{"compound": "tetragonal InBi", "space_group": "P4/nmm", "system": "tin-for-bismuth substitution, 25% Sn substitution", "method": "TPSS", "density of states within about 0.4 eV of the Fermi level [states/eV per atom]": 0.457}
{"compound": "triclinic Bi3Sb3Se4Te5", "space_group": "P1", "system": "neutral selenium interstitial, supercell size: 30 atoms, reference: pure elements", "method": "PBE+D3(BJ)", "formation energy [eV]": 0.87}